Calculated properties

1. RbMnScSe3 (Cmcm, no. 63): r2SCAN+rVV10 formation energy -1.57 eV/atom
2. Cd2FeOCl5 (P2/m, no. 10): r2SCAN+U formation energy -1.30 eV/atom
3. MgFe4TiO8 (C2/m, no. 12): r2SCAN+U formation energy -2.18 eV/atom
4. BaSr2Ta2O8 (R-3m, no. 166): HSE06 formation energy -3.04 eV/atom